crystal & space group & case & theory & result \\
\hline
TaAlSrO$_5$ & C2/c & - & DFT-r2SCAN & total magnetic moment per atom 0.00 μB per atom \\
Ni$_7$Ge$_3$ & C2/m & - & DFT-r2SCAN & volume 11.3 Å³/atom \\
Ruddlesden-Popper ZrBa$_2$O$_4$ & - & Ca$_{\mathrm{Zr}}$ & r2SCAN, against HSE06's band edges & depth ΔE of the deepest defect level from the closer of E$_c$ and E$_v$ 1.28 eV \\
SnCu$_2$La$_2$ & Cmmm & - & DFT-r2SCAN & mass density 7.16 g/cm^3; energy above the lowest-energy combination of other phases 53 meV per atom; cohesive energy (E$_{coh}$) 4.25 eV atom⁻¹; density of states at the Fermi level 0.70 per eV per atom \\